{"compound": "TiHfS2Se2", "space_group": "P2/m", "system": "2D sheet, 1 layer", "method": "PBE+D3(BJ)", "cleavage energy [J/m²]": 0.47}
{"compound": "3R-NbS2", "space_group": "R3m", "system": "2D sheet, 5 layers", "method": "rev-vdW-DF2", "cleavage energy [J/m²]": 0.48}
{"compound": "MoCr2S6", "space_group": "C2/m", "system": "2D sheet, 1 layer", "method": "PBE+D3(BJ)", "cleavage energy [J/m²]": 0.57}
{"compound": "Sn3S4Se2", "space_group": "Cm", "system": "sheet, 1 layer", "method": "PBE+D3(BJ)", "cleavage energy [J/m²]": 0.33}
{"compound": "AlSe", "space_group": "C2/m", "system": "2D sheet, 2 layers", "method": "SevenNet-l3i5+D3(BJ) (machine-learned potential)", "cleavage energy [J/m²]": 0.31}
{"compound": "ordered GaSe0.5S0.5", "space_group": "P63mc", "system": "2D sheet, 3 layers", "method": "PBE+D3(BJ)", "cleavage energy [J/m²]": 0.31}
{"compound": "SnCdI3Br", "space_group": "Cm", "system": "2D sheet, 2 layers", "method": "LDA", "cleavage energy [J/m²]": 0.19}
{"compound": "orthorhombic GeS", "space_group": "Pnma", "system": "2D sheet, 4 layers", "method": "rev-vdW-DF2", "remark": "doubtful", "cleavage energy [J/m²]": 0.50}
{"compound": "BiSbTe3", "space_group": "R3m", "system": "2D sheet, 2 layers", "method": "PBE+D3(BJ)", "cleavage energy [J/m²]": 0.47}
{"compound": "Ga2FeS4", "space_group": "P-3m1", "system": "2D sheet, 2 layers", "method": "rev-vdW-DF2", "cleavage energy [J/m²]": 0.27}
{"compound": "BiCaS2F", "space_group": "P4/nmm", "system": "2D sheet, 2 layers", "method": "PBE+D3(BJ)", "cleavage energy [J/m²]": 0.66}
{"compound": "ZrNCl", "space_group": "R-3m", "system": "sheet, 2 layers", "method": "r2SCAN+rVV10", "cleavage energy [J/m²]": 0.25}
{"compound": "HfSSe", "space_group": "P3m1", "system": "2D sheet, 4 layers", "method": "PET-MAD-S 1.6+D3(BJ) (machine-learned potential)", "cleavage energy [J/m²]": 0.36}
{"compound": "graphite (C)", "space_group": "P63/mmc", "system": "2D sheet, 3 layers", "method": "LDA", "cleavage energy [J/m²]": 0.13}
{"compound": "4H-CdI2", "space_group": "P63mc", "system": "sheet, 2 layers", "method": "LDA", "cleavage energy [J/m²]": 0.13}
{"compound": "Ta2PdS5Se", "space_group": "Cm", "system": "2D sheet, 1 layer", "method": "PBE+D3(BJ)", "cleavage energy [J/m²]": 0.52}